Relaxed structures from a DFT study of an O vacancy near the interface of HfO2/SiO2 on Si(001) (model 2)

They can include metastable forms and reference structures, such as a clean host or a free molecule. Learned potentials proposed many of the starting structures, and made any amorphous part.

A periodic cell (H8Hf66O259Si244), relaxed in HSE06:
577
Lattice="10.8885 10.8885 0 -10.8885 10.8885 0 -0.2638 -0.329 39.0348" pbc="T T T"
O -2.939 7.975 0.21
O 7.95 7.972 0.208
O 2.731 8.065 0.275
O 2.733 18.954 0.275
O -8.219 13.457 0.365
O 2.67 13.458 0.367
Si 1.645 6.889 0.607
Si -1.872 9.166 0.568
Si 9.015 9.165 0.56
Si 7.354 12.503 0.644
Si 1.646 17.779 0.608
Si -1.92 3.429 0.737
Si -4.056 6.875 0.681
Si 6.833 6.872 0.679
Si -7.049 9.182 0.749
Si 3.838 9.181 0.748
Si -9.312 12.308 0.736
Si 1.578 12.309 0.74
Si -3.533 12.505 0.653
Si -1.919 14.318 0.742
Si -7.139 14.591 0.809
Si 3.751 14.593 0.807
Si -0.118 8.015 1.748
Si -0.118 18.905 1.746
Si -2.867 5.232 1.916
Si -5.424 13.398 1.868
Si 5.466 13.398 1.864
Si -2.867 16.121 1.918
Si -0.118 2.523 1.965
Si -8.223 10.72 2.044
Si 2.667 10.72 2.046
Si 8.089 10.748 2.045
Si -0.116 13.412 1.968
Si 2.616 5.304 2.072
Si -5.526 8.025 2.088
Si 5.362 8.023 2.085
Si -2.799 10.749 2.051
Si 2.618 16.194 2.072
Si -1.429 6.626 3.202
Si -1.428 17.516 3.202
Si 1.205 3.935 3.344
Si 1.212 9.334 3.265
Si -6.798 12.079 3.313
Si 4.093 12.08 3.312
Si -4.198 14.799 3.327
Si 1.207 14.824 3.345
Si 6.691 14.798 3.324
Si 1.211 20.223 3.263
Si 4.018 6.62 3.407
Si -4.195 9.424 3.402
Si 6.695 9.424 3.398
Si -1.371 12.027 3.392
Si 9.517 12.026 3.389
Si 4.018 17.51 3.407
Si -2.777 7.991 4.63
Si -8.225 13.453 4.633
Si 2.665 13.453 4.633
Si -2.777 18.881 4.628
Si -0.13 5.304 4.68
Si 2.598 8.004 4.662
Si -0.05 10.668 4.732
Si -2.794 13.435 4.661
Si 8.095 13.434 4.659
Si -5.528 16.132 4.731
Si 5.362 16.131 4.73
Si -0.129 16.193 4.68
Si 2.598 18.893 4.662
Si -0.051 21.557 4.73
Si -5.544 10.744 4.766
Si 5.346 10.744 4.763
Si -1.464 3.918 6.036
Si -4.143 6.634 6.017
Si 1.261 6.64 6.031
Si -6.932 9.354 6.05
Si 3.958 9.354 6.048
Si -9.563 12.071 6.015
Si 1.326 12.072 6.015
Si -1.463 14.808 6.036
Si -4.143 17.524 6.016
Si 1.261 17.529 6.032
Si -1.443 9.328 6.055
Si -4.149 12.103 6.061
Si 6.74 12.103 6.06
Si -6.904 14.791 6.066
Si 3.986 14.791 6.066
Si -1.443 20.217 6.054
Si -0.062 2.546 7.357
Si -2.812 5.279 7.401
Si 2.622 5.285 7.398
Si -5.537 7.981 7.372
Si -0.081 7.979 7.416
Si 5.352 7.982 7.371
Si -8.256 10.721 7.421
Si -2.807 10.714 7.398
Si 2.634 10.721 7.421
Si 8.082 10.714 7.398
Si -0.061 13.435 7.357
Si -5.511 13.452 7.42
Si 5.378 13.452 7.419
Si -2.811 16.168 7.401
Si 2.623 16.174 7.398
Si -0.081 18.869 7.415
Si 1.272 3.912 8.742
Si -4.175 9.335 8.736
Si 6.714 9.335 8.735
Si -6.87 12.073 8.748
Si -1.43 12.087 8.731
Si 4.019 12.073 8.748
Si 9.458 12.087 8.731
Si 1.272 14.8 8.742
Si -1.45 6.624 8.761
Si 3.993 6.64 8.763
Si 1.269 9.351 8.771
Si -4.157 14.825 8.783
Si 6.731 14.825 8.783
Si -1.449 17.513 8.76
Si 3.992 17.528 8.764
Si 1.268 20.24 8.773
Si -0.103 5.255 10.108
Si -2.814 7.983 10.112
Si 2.64 8.007 10.145
Si -5.524 10.697 10.09
Si -0.13 10.69 10.103
Si 5.365 10.697 10.089
Si -8.225 13.451 10.079
Si -2.747 13.474 10.117
Si 2.663 13.451 10.079
Si 8.141 13.474 10.118
Si -0.103 16.143 10.108
Si -5.534 16.177 10.135
Si 5.354 16.176 10.135
Si -2.813 18.872 10.111
Si 2.64 18.895 10.145
Si -0.13 21.58 10.104
Si -9.622 12.077 11.36
Si -4.124 12.062 11.379
Si 1.267 12.075 11.358
Si 6.765 12.062 11.379
Si -4.16 6.639 11.495
Si 1.231 6.623 11.452
Si -1.49 9.34 11.504
Si -6.867 9.374 11.502
Si 4.022 9.375 11.501
Si -6.873 14.788 11.48
Si 4.016 14.787 11.48
Si -4.158 17.528 11.494
Si 1.231 17.512 11.453
Si -1.491 20.229 11.504
Si -1.413 3.941 11.557
Si -1.412 14.829 11.556
Si 0.026 2.518 12.808
Si 2.605 5.273 12.784
Si -2.855 10.746 12.835
Si 8.033 10.746 12.835
Si -8.302 10.775 12.754
Si 2.588 10.774 12.754
Si -5.439 13.385 12.755
Si 0.025 13.403 12.806
Si 5.449 13.385 12.755
Si 2.605 16.161 12.784
Si -2.837 5.298 12.921
Si -0.145 7.945 12.852
Si -5.469 8.033 12.869
Si 5.423 8.035 12.866
Si -2.836 16.186 12.919
Si -0.146 18.833 12.852
Si -1.395 1.184 14.107
Si 4.006 6.625 14.087
Si 1.263 9.361 14.082
Si -6.915 12.139 14.077
Si -1.395 12.072 14.109
Si 3.974 12.138 14.079
Si 4.002 17.512 14.093
Si 1.263 20.249 14.082
Si 1.382 3.848 14.227
Si -4.152 14.702 14.229
Si 1.382 14.732 14.223
Si 6.735 14.702 14.229
Si -4.224 9.481 14.311
Si 6.665 9.482 14.312
Si -1.539 6.691 14.35
Si -1.539 17.58 14.35
Si -5.924 15.783 15.303
Si 4.963 15.78 15.306
Si -0.341 4.933 15.377
Si -8.083 8.172 15.365
Si 2.808 8.171 15.361
Si -0.235 10.539 15.427
Si -7.491 14 15.414
Si 3.396 13.998 15.416
Si -0.339 15.82 15.371
Si -0.235 21.427 15.426
Si -2.502 2.664 15.537
Si -6.011 10.542 15.531
Si 4.877 10.542 15.534
Si -2.501 13.554 15.539
Si -2.603 8.465 15.686
Si 8.284 8.465 15.686
O -1.457 3.863 15.895
O -7.016 9.299 15.888
O 3.872 9.297 15.889
O -1.456 14.753 15.897
O -1.353 9.47 15.997
O -1.353 20.358 15.997
O 2.086 7.471 16.637
H -10.474 11.174 16.605
H 0.416 11.173 16.606
O 2.081 18.374 16.648
H 5.27 5.246 16.719
O 0.441 5.352 16.721
H 5.27 16.132 16.721
O 0.456 16.24 16.707
O -2.831 12.792 16.941
O 8.059 12.788 16.937
O -5.832 11.289 16.978
O 5.053 11.287 16.982
O -7.093 13.594 16.984
O 3.793 13.591 16.986
O -3.317 8.328 17.173
O 7.569 8.33 17.173
Si 1.19 6.487 17.528
Si 1.188 17.374 17.528
Si -6.238 12.569 17.898
Si 4.651 12.57 17.902
O 0.029 7.368 18.216
O 0.015 18.237 18.217
Si -3.276 12.351 18.437
Si 7.615 12.351 18.435
O 2.136 5.648 18.547
O -3.311 10.714 18.499
O 7.582 10.714 18.502
O 2.134 16.534 18.544
Si -3.306 9.103 18.604
Si 7.581 9.103 18.605
O -4.802 12.951 18.589
O 6.09 12.952 18.587
O -6.988 7.433 19.092
O 3.895 7.445 19.093
O -7.293 12.375 19.142
O 3.604 12.384 19.154
O -1.994 8.608 19.423
O -6.732 9.96 19.408
O 4.16 9.97 19.414
O -1.999 19.489 19.426
O -2.237 2.037 19.545
O -4.561 8.541 19.496
O 6.324 8.544 19.496
Si -0.541 7.908 19.612
O -2.242 12.922 19.55
Si -0.548 18.787 19.613
Si 3.071 6.201 19.725
Si 3.071 17.081 19.724
Si -6.131 8.547 19.885
Si 4.755 8.555 19.888
Si -7.258 11.218 20.24
Si 3.635 11.226 20.25
O 4.174 5.184 20.278
O 0.573 8.784 20.315
O 4.171 16.057 20.271
O 0.569 19.666 20.307
O -0.415 3.811 20.574
O -0.927 6.604 20.564
O -0.421 14.696 20.58
O -0.932 17.487 20.573
Si -1.237 2.408 20.804
O -4.112 5.799 20.782
Si -1.242 13.293 20.811
O -4.112 16.701 20.793
O 2.019 6.583 20.926
O 2.02 17.466 20.925
O -0.156 1.161 20.995
O -8.669 10.779 20.954
O 2.22 10.785 20.956
O -0.16 12.048 21.002
Si -5.476 16.018 21.312
Si 5.413 16.004 21.302
O -6.629 8.378 21.437
O 4.258 8.385 21.44
O -6.311 11.568 21.486
O 4.574 11.567 21.505
Hf -2.629 6.713 21.697
Hf 1.955 8.524 21.743
O -3.903 10.471 21.725
O 6.978 10.47 21.735
O -5.325 14.468 21.693
O 5.564 14.457 21.691
Hf -2.627 17.604 21.716
Hf 1.945 19.409 21.74
Hf 0.249 5.255 21.826
Hf 0.246 16.136 21.833
Si -9.878 11.444 21.925
Si 1.012 11.448 21.928
O -2.105 2.461 22.18
O -1.783 8.649 22.245
O -2.111 13.346 22.186
O -1.784 19.536 22.247
Si -5.195 11.11 22.515
Si 5.693 11.112 22.533
O -4.059 7.962 22.651
O 6.833 7.968 22.675
Si -3.186 9.364 22.678
Si 7.709 9.37 22.687
O -10.216 10.033 22.701
O 0.677 10.035 22.705
O -1.684 5.457 22.805
O -5.808 5.761 22.811
O 5.083 5.772 22.823
O -1.682 16.341 22.819
O -9.232 12.488 22.927
O 1.658 12.487 22.933
O 0.578 7.385 22.998
O 0.572 18.269 22.994
O 0.004 3.735 23.074
O 2.036 5.043 23.147
O 0.003 14.612 23.08
O 2.03 15.927 23.147
O -7.963 8.199 23.535
O 2.934 8.201 23.543
O -4.805 12.382 23.451
O 6.088 12.386 23.465
Hf -5.964 7.724 23.633
Hf -5.477 14.409 23.627
Hf 5.408 14.418 23.628
Hf 4.934 7.728 23.657
O -5.486 9.99 23.683
O 5.41 9.994 23.706
Hf -1.766 3.346 23.919
Hf -1.765 14.23 23.928
Hf -0.519 8.885 24.049
Hf 1.624 3.205 24.128
O -2.749 10.069 24.066
O 8.164 10.09 24.061
Hf 1.628 14.093 24.135
Hf -0.523 19.771 24.06
O -3.684 4 24.274
O -7.205 13.693 24.321
O 3.688 13.687 24.323
O -3.687 14.881 24.279
Hf 1.965 6.581 24.488
Hf 1.954 17.468 24.486
O -1.932 7.747 24.999
O -1.936 18.641 25.014
O -0.116 2.435 25.21
O 3.826 6.561 25.198
Hf -4.191 11.275 25.221
Hf 6.721 11.288 25.231
O -0.116 13.315 25.227
O 3.82 17.444 25.18
O -4.742 7.517 25.296
O 6.148 7.526 25.332
O -2.613 12.756 25.271
O 8.284 12.763 25.265
O 0.655 5.25 25.377
O 0.077 10.271 25.435
O 0.652 16.128 25.38
O 0.092 21.153 25.439
O 0.66 7.851 25.636
O 0.651 18.726 25.63
O -1.785 4.502 25.914
O -5.67 15.252 25.875
O 5.217 15.253 25.869
O -1.792 15.378 25.913
O 2.056 3.353 26.148
Hf -0.914 6.358 26.139
O -5.059 12.846 26.108
O 5.85 12.849 26.137
O 2.066 14.245 26.149
Hf -0.921 17.235 26.138
Hf -1.06 0.848 26.284
Hf -1.077 11.732 26.297
Hf -3.709 3.621 26.391
O -5.165 10.037 26.447
Hf -6.965 13.609 26.423
Hf 3.928 13.597 26.433
Hf -3.712 14.486 26.393
Hf -3.396 8.558 26.465
Hf 7.491 8.566 26.516
O 5.761 10.044 26.478
O -2.669 10.484 26.535
O 8.24 10.49 26.54
Hf -5.731 6.285 26.764
Hf 5.173 6.279 26.782
Hf 0.234 3.724 27.029
Hf 0.244 14.595 27.037
Hf -9.68 9.433 27.186
Hf 1.209 9.441 27.169
O -7.553 11.828 27.241
O 3.338 11.812 27.227
O 3.09 8.738 27.287
O -7.791 8.751 27.255
O -4.044 5.25 27.526
O -1.924 7.562 27.5
O -4.034 16.112 27.537
O -1.93 18.426 27.508
O -1.143 2.336 27.675
O -1.147 13.221 27.695
O 0.07 0.069 27.887
O -0.178 5.564 27.878
O -4.64 7.771 27.851
O 6.241 7.777 27.898
O 0.048 10.933 27.895
O -0.193 16.425 27.884
Hf -6.39 10.092 28.133
Hf 4.522 10.07 28.129
O 3.821 6.164 28.261
O -3.667 13.659 28.294
O 7.267 13.727 28.298
O -7.025 14.332 28.336
O 3.866 14.295 28.345
O 3.813 17.036 28.251
O 1.115 2.714 28.531
O 0.76 8.053 28.514
O 1.143 13.553 28.515
O 0.738 18.898 28.491
O -4.43 10.091 29.086
O -8.574 10.078 29.19
O 2.368 10.182 29.211
Hf 2.883 12.636 29.168
Hf -8.02 12.707 29.166
Hf -0.961 7.136 29.31
Hf 2.747 7.686 29.272
Hf -0.976 17.987 29.308
Hf 2.718 18.562 29.27
Hf -0.393 1.378 29.443
O -6.276 11.703 29.413
O 4.707 11.686 29.361
Hf -3.723 4.518 29.526
Hf -0.387 12.258 29.456
Hf -3.728 15.34 29.524
O -2.28 11.632 29.65
O 8.596 11.624 29.581
Hf -4.288 12.136 29.576
Hf 6.643 12.219 29.561
O -6.45 8.591 29.653
O 4.468 8.62 29.678
O -2.018 5.462 29.764
O -2.039 16.323 29.774
Hf -4.502 8.111 29.897
Hf 4.111 4.717 30.016
O -4.984 6.019 29.992
O 5.897 5.957 29.988
Hf 6.385 8.043 29.975
Hf 4.103 15.6 30.006
O -2.36 8.411 30.096
O -2.398 19.27 30.086
O -5.234 14.044 30.272
O 5.664 14.082 30.264
O 2.714 6.014 30.524
O -9.422 12.126 30.498
O 1.461 12.135 30.518
O 2.695 16.886 30.517
O 2.892 3.218 30.816
O -0.394 10.454 30.811
O 10.472 10.467 30.782
O 2.909 14.087 30.818
O -0.414 2.845 31.036
O -0.161 6.444 31.015
O -0.407 13.734 31.033
O -0.179 17.314 31.019
O 1.846 8.228 31.081
O 1.816 19.098 31.08
Hf -9.29 10.179 31.183
Hf 1.627 10.195 31.203
Hf 8.473 10.3 31.208
Hf -2.373 10.296 31.259
O -3.043 3.819 31.368
O -3.047 14.664 31.372
O -3.88 11.97 31.513
O 7.036 12.014 31.492
Hf -1.191 4.719 31.577
Hf -1.205 15.591 31.585
O -4.125 9.181 31.686
O 6.741 9.19 31.69
Hf 1.359 2.71 32.022
Hf 1.37 13.602 32.025
O -7.548 10.391 32.066
O 3.37 10.425 32.07
O -5.954 15.594 32.146
O 4.941 15.61 32.142
Hf 1.555 6.528 32.251
Hf -4.748 13.731 32.327
Hf 6.155 13.76 32.326
Hf 1.544 17.404 32.254
O 0.803 4.579 32.475
O 0.792 15.46 32.483
O -5.508 7.405 32.601
O 5.399 7.386 32.572
O -9.781 11.629 32.919
O 1.125 11.63 32.929
O -6.197 12.479 32.892
O 4.742 12.479 32.917
Si -4.72 8.725 33.135
Si 6.166 8.714 33.141
Si -6.148 5.994 33.159
Si 4.746 5.982 33.155
O -2.042 10.331 33.233
O 8.817 10.318 33.2
O -1.875 5.373 33.291
Si -6.72 11.016 33.287
Si 4.194 11.026 33.305
O -1.892 16.246 33.297
O 3.188 6.241 33.358
O 3.177 17.119 33.357
O 0.592 7.6 33.603
O 0.581 18.471 33.604
O -5.618 9.914 33.753
O 5.263 9.89 33.772
O -3.502 8.43 34.169
O 7.384 8.415 34.169
O -4.326 14.203 34.188
O 6.583 14.223 34.185
O 1.576 2.616 34.391
Si -9.235 11.81 34.433
Si 1.669 11.817 34.443
O 1.584 13.509 34.398
O -5.284 5.759 34.491
O 5.616 5.755 34.484
Si -2.348 9.525 34.602
Si 8.536 9.526 34.579
O -7.75 11.234 34.562
O 3.157 11.25 34.572
Si -1.645 5.147 34.859
Si -1.652 16.027 34.865
O -0.702 3.815 35.018
O -0.7 14.702 35.022
Si 0.04 7.641 35.101
Si 0.027 18.526 35.1
Si -4.487 4.55 35.208
O -0.981 8.895 35.221
Si -4.493 15.423 35.205
O -0.986 19.787 35.204
Si 0.795 3.563 35.541
O -0.848 6.362 35.528
Si 0.797 14.454 35.545
O -0.866 17.251 35.532
O -10.143 11.285 35.646
O -3.011 4.994 35.694
O 0.759 11.287 35.652
O -3.017 15.857 35.699
O 1.627 4.897 35.78
O -2.988 10.383 35.836
O 7.901 10.385 35.82
O 1.625 15.79 35.781
O 1.33 7.539 36.117
O 1.318 18.428 36.117
O -5.409 15.145 36.503
O 5.491 15.151 36.508
Si 1.925 6.166 36.761
Si 1.923 17.058 36.761
O 0.724 2.657 36.874
O 0.728 13.548 36.879
Si 0.226 1.119 37.01
O 3.541 6.17 36.953
Si 0.232 12.009 37.014
O 3.54 17.061 36.95
O -1.371 1.063 37.111
O -1.365 11.952 37.111
Si -2.542 10.854 37.311
Si 8.341 10.85 37.299
Si 4.684 5.178 37.557
Si 4.684 16.07 37.557
O -3.765 11.556 38.135
O 7.119 11.551 38.127
O 1.142 5.887 38.168
O -1.905 9.632 38.19
O 8.976 9.627 38.178
O 1.143 16.777 38.169
O -10.031 11.341 38.331
O 0.86 11.341 38.335
H -1.806 3.49 38.389
O -5.135 6.058 38.395
O 5.759 6.051 38.392
H -1.807 14.377 38.392
O 3.952 4.103 38.488
O 3.95 14.992 38.484
H -6.685 9.446 38.575
H 4.201 9.445 38.573
